DFT results

Task: estimate the LDA result for B2 ScAg (Pm-3m).
Answer: density of states within about 0.4 eV of the Fermi level 1.060 states/eV per atom

Q: What does GGA-PBEsol give for MgCdZn₂TeSe₃ (Cm) (remark: doubtful)?
A: The static dielectric constant is 10.1.